{"formula": "KBeScSe3", "sg": "Cmcm", "xc": "r2SCAN", "electric field gradient (EFG) V_zz at potassium nuclei [×10²¹ V/m²]": -0.79, "(V_xx − V_yy)/V_zz at the K site": 0.50, "magnitude of C_Q(K) [MHz]": 1.15, "highest-frequency K NQR line [MHz]": 0.597, "electric field gradient (EFG) V_zz at beryllium nuclei [×10²¹ V/m²]": -0.27, "(V_xx − V_yy)/V_zz at the Be site": 0.63}
{"formula": "SrVOF5", "sg": "Pbcm", "xc": "r2SCAN", "hole effective mass along [010] [m0]": 19, "hole effective mass along c [m0]": 24, "a-axis hole effective mass [m0]": 27}
{"formula": "Al2GeS", "sg": "I-42d", "xc": "r2SCAN", "atomic volume [Å³ per atom]": 21.9}
{"formula": "BaTiCuAs2", "sg": "I-4m2", "xc": "r2SCAN", "bulk resistivity times mean free path along the axis where the product is largest [×10⁻¹⁶ Ω m²]": 58.1, "spin polarization P of the electric current [%]": 43}
{"formula": "Na2CaRuCl8", "sg": "P2/m", "xc": "r2SCAN+rVV10", "atomic volume [Å³ per atom]": 24.8}
{"formula": "Rb2LiPuCl6", "sg": "Fm-3m", "xc": "r2SCAN+U", "site-resolved magnetic moment (Pu) [Bohr magnetons]": 4.69}
{"formula": "Ba2Pd8P", "sg": "Amm2", "xc": "r2SCAN", "absorptive part ε_2 of the interband dielectric function averaged from 800 to 2500 nm": 30}
{"formula": "Sc5CS4", "sg": "I4/mmm", "xc": "r2SCAN", "optical reflectivity R at 450 nm [%]": 20, "optical reflectivity R at 550 nm [%]": 25, "optical reflectivity R at 633 nm [%]": 25, "optical reflectivity R at 650 nm [%]": 26}
{"formula": "KLi2(OH)3", "sg": "P21/m", "xc": "r2SCAN+rVV10", "rate of change of the band gap with pressure [meV/GPa]": 154, "theoretical ∂E_g/∂(ln V) [eV]": -6.00, "theoretical derivative of the smallest direct gap with respect to ln V [eV]": -6.00, "bulk modulus −V(∂P/∂V) [GPa]": 38.9}
{"formula": "K3Mn2F7", "sg": "I4/mmm", "xc": "r2SCAN+U", "average Bader volume per K atom [Å3]": 19.5, "average Bader volume per Mn atom [Å3]": 9.5, "average Bader volume per F atom [Å3]": 15.7}
{"formula": "Sc10Sb3Te3", "sg": "P-62m", "xc": "r2SCAN", "atomic volume [Å³ per atom]": 22.8}
{"formula": "Y2IrPtGa4", "sg": "Amm2", "case": "Ir-193 Moessbauer spectrometry", "xc": "r2SCAN", "δ(Ir) relative to metallic Ir [mm/s]": 0.30}
{"formula": "InBi2", "sg": "I4/mmm", "xc": "r2SCAN+rVV10", "density of states at the Fermi level [per eV per atom]": 0.42}
{"formula": "Hf4C3S", "sg": "R-3m", "xc": "r2SCAN", "spectral position of the reflectivity minimum [nm]": 480, "reflectance at the dip minimum [%]": 27}
{"formula": "Ti4NiZn3", "sg": "P4/mmm", "xc": "r2SCAN", "elastic shear modulus [GPa]": 48.9, "Young's modulus E [GPa]": 130, "Poisson ratio (ν)": 0.33, "volumetric mass density [g/cm^3]": 6.20, "bulk modulus −V(∂P/∂V) [GPa]": 124, "Ranganathan–Ostoja-Starzewski anisotropy index": 5.5}
{"formula": "Ca2MgRh4As3", "sg": "P-4m2", "xc": "r2SCAN", "B_0 [GPa]": 122}
{"formula": "KNa2Tl3Br6", "sg": "C2/m", "xc": "r2SCAN+rVV10", "hole effective mass m_h* at 16° to the [10−1] axis [m0]": 0.52, "hole effective mass along [010] [m0]": 1.7, "hole effective mass m_h* at 26° to the [101] axis [m0]": 2.0}
{"formula": "RbZnP", "sg": "P-6m2", "xc": "r2SCAN+rVV10", "rate of change of the band gap with pressure [meV/GPa]": 82.1, "theoretical ∂E_g/∂(ln V) [eV]": -3.22, "theoretical derivative of the smallest direct gap with respect to ln V [eV]": -3.54, "bulk modulus −V(∂P/∂V) [GPa]": 39.3}
{"formula": "Y2RhGa", "sg": "P21/m", "xc": "r2SCAN", "remark": "metallic, and in good metals electrons carry most of the heat", "Pugh's ratio B/G": 4.87, "longitudinal sound velocity v_L [km/s]": 3.97, "transverse sound velocity [km/s]": 1.59, "average acoustic velocity [km/s]": 1.80, "Debye temperature θ_D [K]": 190, "minimum phonon thermal conductivity [W/(m K)]": 0.50}
{"formula": "Ce6PuCoSn2", "sg": "Fm-3m", "xc": "r2SCAN", "nearest-neighbour bond length d(Ce–Pu) [angstrom]": 2.46, "nearest-neighbour bond length d(Ce–Co) [angstrom]": 2.62, "nearest-neighbour bond length d(Ce–Sn) [angstrom]": 3.59}
{"formula": "Am2Ge", "sg": "P-62m", "xc": "r2SCAN", "intraband plasma frequency [eV]": 1.03, "RMS Fermi velocity [×10⁵ m/s]": 1.28, "λ × ρ_0 [×10⁻¹⁶ Ω m²]": 73.6, "smallest principal plasma frequency [eV]": 0.88, "largest principal plasma frequency [eV]": 1.28, "ρ × λ (best axis) [×10⁻¹⁶ Ω m²]": 58.5}
{"formula": "La2ScPt4Ge3", "sg": "P-4m2", "xc": "r2SCAN", "Fermi-level density of states g(E_F) in the presence of SOC [per eV per atom]": 0.71}
{"formula": "TlScSn2Br8", "sg": "P-1", "xc": "r2SCAN+rVV10", "tin 5p occupation number per atom": 1.5, "bromine 4p occupation number per atom": 5.4, "centre of gravity of the occupied Br 4p states with respect to the top of the valence band [eV]": -2.02}
{"formula": "K2CoSnO4", "sg": "I-4", "xc": "r2SCAN+U", "abs(m_spin) on Co (SOC) [Bohr magnetons]": 2.50, "net spin moment with SOC [μB per formula unit]": 3.00}